First-principles data

A small electron polaron in high-temperature La2O6W was studied in r2SCAN, where its trapping energy equals 0.62 eV, its level below conduction band equals 1.60 eV, its distortion energy equals 0.98 eV and its hopping barrier equals 0.24 eV.